First-principles data

- C7H6P2 [P21]: MS0 (remark: doubtful) hole mass (harmonic mean over directions) 3.774 m_e
- Cd₆TiO₈ [Fm3̄m], at p = 6 GPa: PBEsol (remark: doubtful: the gap is so narrow that the bands may be inverted) hole mass (harmonic mean over directions) 0.813 m_e
- hexagonal Ge₂Bi₂Te₅: LDA hole mass (harmonic mean over directions) 0.047 m_e
- Ac₂SiI₂ [P3̄m1]: rMS-RPBEl hole mass (harmonic mean over directions) 0.514 m_e
- ordered Cs₂PbCl₂I₀.₅Br₁.₅ [Amm2]: PBEsol hole mass (harmonic mean over directions) 0.357 m_e, median energy of the optical transitions 6.485 eV
- ordered Ga₀.₅Al₀.₅P₀.₆₂₅As₀.₃₇₅ [P3m1]: r2SCAN hole mass (harmonic mean over directions) 0.314 m_e
- BaLa₂O₄ [Cmcm], [100] axis strained uniaxially by +0.75%: r2SCAN (remark: doubtful) hole mass (harmonic mean over directions) 1.758 m_e
- CsAgS₃ [C2/c], +2% (001) biaxial strain, out-of-plane dimension fixed: r2SCAN (remark: doubtful) hole mass (harmonic mean over directions) 2.182 m_e
- ordered SrTa₀.₅Nb₀.₅NO₂ [P4bm]: r2SCAN hole mass (harmonic mean over directions) 0.528 m_e, energy relative to the I4 order -0.054 meV/atom
- AgAu₃Bi₄O₈ [Imm2]: r2SCAN hole mass (harmonic mean over directions) 1.675 m_e
- C₈H₁₈N₂O₄ [C2/m], at p = 2 GPa: HSE06+D3(BJ) (remark: doubtful) hole mass (harmonic mean over directions) 3.262 m_e
- AgAlPbSe4 [I-4]: SCAN hole mass (harmonic mean over directions) 0.280 m_e
- ordered Sr₁.₅Ca₂.₅NiS₆ [R32]: PBEsol hole mass (harmonic mean over directions) 0.643 m_e
- ordered In₀.₂₅Al₀.₇₅P₀.₂₅Sb₀.₇₅ [R3m]: r2SCAN hole mass (harmonic mean over directions) 0.195 m_e
- ZrPt₂S₂Se₄ [Cm]: r²SCAN+rVV10 (remark: doubtful) hole mass (harmonic mean over directions) 1.212 m_e
- C₄H₈N₂O₂Se [P1̄]: r²SCAN+D3(BJ) (remark: doubtful) hole mass (harmonic mean over directions) 3.661 m_e
- C₆HI₂N₃O₆ [C2]: r²SCAN+D3(BJ) (remark: doubtful) hole mass (harmonic mean over directions) 3.866 m_e
- SiCl3 [R-3], +1.5% shear strain between [1-100] and [11-20]: r²SCAN+D3(BJ) (remark: doubtful) hole mass (harmonic mean over directions) 2.322 m_e
- MgCd₄Zn₂Te₇ [Imm2], [100] axis strained uniaxially by +2%: r2SCAN hole mass (harmonic mean over directions) 0.276 m_e, energy relative to the unstrained cell 1.744 meV/atom, uniaxial stress, positive in tension 0.874 GPa
- Ba2La2Cu2Se3S3 [Pm], +1.5% biaxial strain in the (001) plane: PBEsol (remark: doubtful) hole mass (harmonic mean over directions) 1.484 m_e
- COTe [R3m]: PBEsol+D3 hole mass (harmonic mean over directions) 1.335 m_e
- FeGaI₆ [Cm]: r²SCAN+D3(BJ) hole mass (harmonic mean over directions) 1.141 m_e, largest spin moment on one atom 3.691 μB
- RbKAgAs [P2₁/m]: PBEsol (remark: doubtful) hole mass (harmonic mean over directions) 2.600 m_e
- Al₄SiO₈ [C2/m], biaxially strained by -3.6% in the (001) plane: r2SCAN hole mass (harmonic mean over directions) 3.599 m_e, mean in-plane stress, positive in tension -14.38 GPa
- C6H5FN2 [P-1], at 4.5 GPa: HSE06+D3(BJ) (remark: doubtful) hole mass (harmonic mean over directions) 3.941 m_e
- C₁₂H₂₈NiP₂Se₄ [P2₁/c]: r2SCAN (remark: doubtful) hole mass (harmonic mean over directions) 8.970 m_e
- ordered GeSe₀.₅Te₀.₅ [Cm]: r²SCAN-L hole mass (harmonic mean over directions) 0.475 m_e, median energy of the optical transitions 2.790 eV
- Rb₂TiClBr₅ [I4mm]: HSE06 (remark: doubtful) hole mass (harmonic mean over directions) 1.237 m_e
- antimony oxybromide [P4/nmm], biaxially strained by +1.5% in the (001) plane: OFR2 hole mass (harmonic mean over directions) 0.805 m_e
- C₆H₂Br₂N₂O [P2₁2₁2₁]: HSE06+D3(BJ) (remark: doubtful) hole mass (harmonic mean over directions) 4.847 m_e
- ordered Mg₀.₁Zn₀.₃Cd₀.₆S₀.₂Te₀.₈ [P1]: PBEsol hole mass (harmonic mean over directions) 0.420 m_e
- C10H16N2O3Te4 [C2/c]: r²SCAN+D3(BJ) (remark: doubtful: two programs disagree under rVV10) hole mass (harmonic mean over directions) 4.469 m_e